DFT results

We ran transition-state theory on r2SCAN+rVV10 on the reaction Ru(EtCp)2 → C14H17Ru* + H* (by C-H scission, on the surface's metal atoms; Ru(EtCp)2 = bis(ethylcyclopentadienyl)ruthenium) at a full inhibitor layer of diethyl disulfide (bound by Et2S2 → 2 C2H5S*; 2.8 per nm²), less one molecule per cell, on bare TiN(100) surface (1.78 nm² periodic slab, gas held at 10 Pa) (remark: not checked against measurements; other bonds change too; with estimated vibrations) and found that its base-10 logarithm of the reverse rate coefficient in s⁻¹ at 250 °C is 11.6.
We ran transition-state theory on r2SCAN+rVV10 on the reaction Mo(cht)(CO)3 → Mo(cht)(CO)2* + CO* (Mo(cht)(CO)3 = tricarbonyl(cycloheptatriene)molybdenum) at a full inhibitor layer of 3-hexyne (bound by hexyne → C6H9* + ½ H2; 3.4 per nm²), less one molecule per cell, on bare tungsten(110) (1.48 nm² periodic slab, gas held at 10 Pa) (remark: not checked against measurements; a spectator ligand has slipped on or left its metal; from a constrained structure, not a true saddle; the rate leaves out the wait in a deeper state, so may be far too fast; the top may be a constrained point on the way into the layer; with estimated vibrations) and found that its base-10 logarithm of the reverse rate coefficient in s⁻¹ at 250 °C is -11.1.
We ran transition-state theory on r2SCAN+rVV10 on the reaction O-H* + MoF6 → O-MoF5* + HF on GaN(0001), with OH on three in four of the top Ga atoms and H2O on the rest (1.05 nm² cell, gas at 10 Pa) (remark: this method missed its lab check on sticking probabilities; a higher saddle may lie on the way; the polar slab has an unscreened field; the slab has a lower form) and found that its base-10 logarithm of the reverse rate coefficient in s⁻¹ at 250 °C is 10.0 and its decadic logarithm of the reaction probability per incident molecule at 250 °C is 0.0.
When the reaction Ru(tmm)(CO)3 → RuC7H6O3* (in which the surface's O-H bond parts; Ru(tmm)(CO)3 = tricarbonyl(trimethylenemethane)ruthenium) at a full inhibitor layer of aniline (bound by aniline + OH* → C6H6N* + H2O; 3.3 per nm²) on hydroxyl-covered hexagonal La2O3(0001) (OH coverage 10.0 nm⁻²) (1.20 nm² periodic slab, gas held at 10 Pa) is calculated with transition-state theory on rev-vdW-DF2//r2SCAN+rVV10 (remark: not checked against measurements; includes a rearrangement of the surface; other bonds change too; the inhibitors move aside, over an unknown barrier; the slab has a lower form; the surface has many forms, and lower ones may exist; with estimated vibrations), the base-10 logarithm of the reverse rate coefficient in s⁻¹ at 250 °C is -2.5.